cubic Mn₂RhSi (space group F4̄3m) by DFT-r2SCAN → states at the Fermi level 0.75 per eV per atom